Simulation summary

| crystal | space group | system | functional | remark | highest Γ-point phonon frequency [cm^-1] |
|---|---|---|---|---|---|
| InAlO3 | P63/mmc | under 9 GPa | PBE | without LO-TO splitting | 790 |